Fe₂Na₂OSe₂ (I4/mmm, no. 139) | r²SCAN | distance to the next valence band of its spin 0.16 eV
Yb2Ru3RhSi4 (P-4m2), 99Ru Mössbauer spectrum | r²SCAN | mean isomer shift against Ru metal -0.29 mm/s
Cu₄Sc₃ (I4/mmm, no. 139) | r²SCAN | resistivity times mean free path along worst axis 47.0 ×10⁻¹⁶ Ω m²
BiInAl2S6 (C2/c) | r2SCAN shifted to the HSE06 gap | refractive index at 589 nm (at 39° from c) 2.72 | refractive index at 589 nm (along b) 2.80 | refractive index at 589 nm (at 50° from a) 2.84
NbTa₂O₆ (P4₂/mnm, no. 136) | r²SCAN | bulk over shear modulus 2.21 | longitudinal sound speed 6.80 km/s | transverse sound speed 3.61 km/s | mean sound speed 4.04 km/s | Debye temperature 527 K | minimum lattice thermal conductivity 1.5 W/(m K)
Pu₂UTl₂S₆ (C2/m, no. 12) | r2SCAN+rVV10 | effective density of valence states at 300 K 8.9e+19 per cm³ | distance to the next valence band of its spin 0.35 eV | distance to the valence top of the other spin 1.47 eV
C₁₆H₁₂O₅S (P1̄, no. 2) | r2SCAN+rVV10 | calculated least direct gap 2.75 eV
UCaSr₂O₆ (P2₁/c, no. 14) | r²SCAN | elastic constant (C46) -3.7 GPa